1. SnSe (P6_3/mmc): DFT (PBEsol) ΔHf -0.38 eV/atom; vs experimental value: SnSe (Pnma): formation enthalpy -91 kJ/mol, or -0.472 eV/atom
2. Pt2Ag (I4/mmm): RPA@PBEsol (remark: doubtful: it includes the strain energy of another functional's geometry) ΔHf 0.05 eV/atom